Computed values

With DD-PBE0 + transition-state theory with r2SCAN prefactors, we obtain for an O vacancy in amorphous In2O3 (180-atom sample no. 2) (remark: a learned potential made the glass; not checked against measurements; corrected for the glass's own relaxation) a log10 of the defect diffusion coefficient in cm²/s for charge state +2 at 100 °C of -18.5, a log10 of the defect diffusion coefficient in cm²/s for charge state +2 at 200 °C of -14.8, a log10 of the defect diffusion coefficient in cm²/s for charge state +2 at 300 °C of -12.3 and a log10 of the defect diffusion coefficient in cm²/s for charge state +2 at 400 °C of -10.6.